{"compound": "Cu₂AuPS₄", "space_group": "I-42m, no. 121", "method": "HSE06+D3", "net magnetic moment μ [μ_B/atom]": 0.00}
{"compound": "ScRu3Al2", "space_group": "P-3m1", "method": "r2SCAN", "calculated bandgap energy [eV]": 0.00}
{"compound": "GaHf₃N₂", "space_group": "P6₃/mmc, no. 194", "method": "r2SCAN", "bulk modulus K [GPa]": 197}
{"compound": "CsTe₄", "space_group": "P2₁/c, no. 14", "method": "r²SCAN+rVV10", "calculated minimum direct band gap [eV]": 0.62}